Calculated properties

Formula; Space group; Case; Method; Remark; Substitutional energy [eV]
tetragonal AlBa₂; I4/mmm, No. 139; Hg_Al, 1 in 9; DFT-HSE06; doubtful; -1.04
monoclinic GaIn₂Se₃; C2/m, No. 12; Cd_In (next to 1 In and 3 Se), 1 in 12; PBEsol+D3(BJ); doubtful: it includes the strain energy of another functional's geometry; 1.01